Crystal, System, Theory, Remark, Result
F-decorated As vacancy near the Al2O3 interface on the As-terminated GaAs(001) surface, "0.7 Å deep in GaAs, interface 1, top As-terminated GaAs(001)/Al2O3 interface", r2SCAN, one site in one model; the defect moves or rebonds away from this site; includes a wider rearrangement of the stack; its depth differs with its charge; not checked against measurements, "binding energy with respect to atomic F (positive = exothermic binding), q = +1 → +1 5.74 eV; binding energy with respect to atomic F (positive = exothermic binding), q = 0 → 0 6.68 eV; Eb vs. free F atom (EF = EV of GaAs, positive when bound) 6.68 eV"
an O vacancy with added F near the interface of SiO2 on the polar faces of 4H-SiC, "5.0 Å into the amorphous SiO2 from interface 1, the Si face, (0001), of 4H-SiC against SiO2", HSE06, one site in one model; not checked against measurements, "binding energy with respect to atomic F (positive = exothermic binding), q = +1 → +1 7.47 eV; binding energy with respect to atomic F (positive = exothermic binding), q = 0 → 0 4.48 eV; energy gained on binding a free F atom with the Fermi level at the top of the 4H-SiC valence band 6.84 eV; energy cost of removing the bound F as a free atom with EF at mid-gap of 4H-SiC 5.28 eV; binding energy relative to an isolated F atom with the Fermi level at the conduction band minimum of 4H-SiC (positive = bound) 4.51 eV"
O-site C with added F close to the a-Al2O3/a-InGaZnO4 interface, "6.3 Å deep in a-InGaZnO4, measured from interface 2", r2SCAN, one site in one model; includes a wider rearrangement of the stack; a lower state of another sort isn't counted; an unsure charge correction; its depth differs with its charge; not checked against measurements, "binding energy Eb referenced to an isolated F atom, positive for a bound state, for the Fermi level at the valence band maximum of amorphous InGaZnO4 2.54 eV; detachment energy of fluorine as a free atom when the Fermi level lies at midgap of amorphous InGaZnO4 3.29 eV; energy required to remove the F atom to a free atom, with the Fermi level at the CBM of amorphous InGaZnO4 4.63 eV"